Simulation summary

Q: What does DD-PBE0 on HSE06 geometries give for an O-on-P substitution in gallium(III) phosphide (charge 0, spin 1/2, about C3v symmetry, nucleus: P with 4 Ga at 2.35 to 2.36 Å, 2.36 Å from the atom with the most spin, mean of 3 alike) (remark: the isotropic part lacks core polarization)?
A: The ³¹P Fermi contact hyperfine constant is 69.7 MHz and the axial hyperfine parameter b of phosphorus-31 (with A∥ = a + 2b) is 13.0 MHz.

Q: What does PBEsol on HSE06 geometries give for a P-on-Si substitution neighboring a P-on-Si substitution in beta-trisilicon tetranitride (charge -1, spin 1/2, about C1 symmetry, nucleus: P with 2 N at 1.73 to 1.76 Å, part of the defect and with the most spin) (remark: this charge is never the stable one; the isotropic part lacks core polarization; in a test radical the isotropic part was over 25% off the all-electron value)?
A: The ³¹P Fermi contact hyperfine constant is 238 MHz and the axial hyperfine parameter b of phosphorus-31 (with A∥ = a + 2b) is 237 MHz.

Q: What does r2SCAN on HSE06 geometries give for a P-on-Si substitution neighboring a H interstitial defect in alpha-quartz silicon dioxide (charge -1, spin 1/2, about C1 symmetry, nucleus: P with 1 H at 1.44 Å and 4 O at 1.67 to 1.77 Å, part of the defect and with the most spin) (remark: this charge is never the stable one; the isotropic part lacks core polarization)?
A: The ³¹P Fermi contact hyperfine constant is 2530 MHz and the axial hyperfine parameter b of phosphorus-31 (with A∥ = a + 2b) is 149 MHz.

Task: estimate the HSE result for a vacancy of In in zinc-blende InP in F-43m (charge -1, spin 1, about C2v symmetry, nucleus: P with 3 In at 2.52 to 2.53 Å, 3.99 Å from the atom with the most spin, mean of 2 alike) (remark: a lower, rearranged state exists; the ground state is unsure; the isotropic part lacks core polarization).
Answer: ³¹P Fermi contact hyperfine constant 64.9 MHz and axial hyperfine parameter b of phosphorus-31 (with A∥ = a + 2b) 6.68 MHz